Simulation summary

LDA gives an ultrathin sheet of NbWS2Se2 a density of states within about 0.2 eV of the Fermi energy of 0.539 states/eV per atom.

PBEsol gives Ga2PAs (No. 115) (lattice parameters set to In2PAs values) (remark: doubtful) an elastic stiffness coefficient c44 of 36.25 GPa, a Poisson's ratio νH in the Hill approximation of 0.047, a polycrystalline longitudinal sound velocity of 4.196 km/s, an isotropic aggregate VS of 2.893 km/s and an elastic-constant Debye temperature TD of 313.8 K.